Simulation summary

formula; system; theory; remark; QCC C_Q for Zn-67 [MHz]
amorphous Ga-Zn oxide (Ga:Zn = 1:2); "Zn atom (bonded to 4 O; 3.45 Å from the defect) at interstitial H (charge +1; as a hydroxyl; nearest metals Zn at 2.4 Å, Zn at 2.4 Å, Zn at 2.4 Å, Ga at 2.6 Å and Zn at 2.8 Å)"; LAK on r2SCAN geometries; "such values missed their lab check; a learned potential made the glass; includes a lasting rearrangement of the glass; the sign means little, as η is near 1"; 11.1